Calculated properties

monoclinic RuCuZn2 intermetallic (space group No. 12), point defect O_{i}^0, 36-atom simulation cell, with respect to the elemental phases by r²SCAN+rVV10 (remark: doubtful: it includes the strain energy of another functional's geometry) => energy of formation -0.6 eV
tetragonal MgIr4Zn2Ga intermetallic (space group No. 123), point defect Ga_{Zn}^0 (site 2 of 2), 32-atom simulation cell, with respect to the elemental phases by PET-OMat-S (machine-learned potential) => energy of formation -0.9 eV
trigonal tin germanide (SnGe5) (space group No. 156), point defect V_{Ge}^0 (site 2 of 10), Sn-rich limit, 48-atom supercell by r2SCAN => energy of formation 2.6 eV
monoclinic Ti3SiO8 (space group No. 6), point defect Si_{Ti}^0 (site 1 of 3), 24-atom simulation cell, with respect to the elemental phases by HSE06 (remark: doubtful: it includes the strain energy of another functional's geometry) => energy of formation 1.3 eV
RuGa2Al6 (space group P31m), neutral Ga-on-Al antisite (13-fold site), 27-atom cell, from the pure elements by PET-OMAD-S (machine-learned potential) => energy of formation 0.1 eV
cubic ScNi4Cu intermetallic (space group No. 216), point defect V_{Sc}^0, 24-atom simulation cell, with respect to the elemental phases by OFR2 => energy of formation 4.9 eV
MoPt5 (space group P-62m), neutral Pt vacancy (next to 2 Mo and 10 Pt), 36-atom cell, Pt-rich by HSE06 (remark: doubtful: it includes the strain energy of another functional's geometry) => energy of formation 1.1 eV
orthorhombic ordered Sn0.375Ge0.625 (space group No. 25), point defect V_{Ge}^0 (site 3 of 3), Sn-rich limit, 32-atom supercell by r2SCAN => energy of formation 1.4 eV
rock-salt InAs, point defect V_{In}^0, As-rich limit, 32-atom supercell by HSE06 (remark: doubtful: it includes the strain energy of another functional's geometry) => energy of formation 1.6 eV
tetragonal Zr2Cu2GeSiSb2 (space group No. 115), point defect Cu_{Zr}^0, 32-atom simulation cell, with respect to the elemental phases by r²SCAN+SOC (remark: doubtful: it includes the strain energy of another functional's geometry) => energy of formation 3.4 eV
rhombohedral MgScAu4Zn2 intermetallic (space group No. 166), point defect Au_{Mg}^0, 32-atom simulation cell, with respect to the elemental phases by r2SCAN => energy of formation 1.5 eV
tetragonal Cs4O5At (space group No. 79), point defect V_{Cs}^0, 30-atom simulation cell, with respect to the elemental phases by LDA (remark: doubtful: it includes the strain energy of another functional's geometry) => energy of formation 3.4 eV
MgPd5Ga (space group P4/mmm), neutral Pd vacancy (11-fold site), 28-atom cell, from the pure elements by PBEsol => energy of formation 1.2 eV
monoclinic Ga4P2AsSb (space group No. 6), point defect Sb_{As}^0, 32-atom simulation cell, with respect to the elemental phases by PET-OMAD-S+D3(BJ) (machine-learned potential) => energy of formation 0.6 eV
Sr2CaSnTe4 (space group P2/m), neutral Sr vacancy (site 1 of 2), 32-atom cell, from the pure elements by MACE-MPA-0 (machine-learned potential) => energy of formation 3.8 eV
tetragonal Pt4Ni intermetallic (space group No. 87), point defect O_{i}^0, Pt-rich limit, 30-atom supercell by r2SCAN (remark: doubtful) => energy of formation 2.0 eV